Calculations on the reaction Si-H* + AlCl3 → Si-AlCl2* + HCl (ligand exchange on a hydrogen-ended surface) on H-terminated Si(100)-(2×1) with one H per dimer atom (1.18 nm² slab cell) with HSE06-D3(BJ)//r²SCAN+rVV10 (remark: not checked against measurements) yield an adsorption energy before reaction (negative if bound) of -0.89 eV, a reaction energy (from the separated reactants to the separated products) of 0.71 eV, a reaction energy (from the separated reactants to the adsorbed products, before desorption) of 0.13 eV and a desorption energy of the gaseous product of 0.59 eV.
Calculations on the etch step (*O)SiF3 + CF2(g) → SiF3-CF2-*O (CF2 inserting into the Si-O back bond; once the site has reacted with 2 HF) on F-terminated α-cristobalite SiO₂(101) (4.9 F nm⁻²) (periodic slab with a lateral area of 1.63 nm²) with HSE06-D3(BJ)//r²SCAN+rVV10 with a ωB97M-V cluster correction (remark: not checked against measurements) yield an adsorption energy before reaction (negative if bound) of -0.44 eV and a reaction energy (from the separated reactants to the product) of -0.72 eV.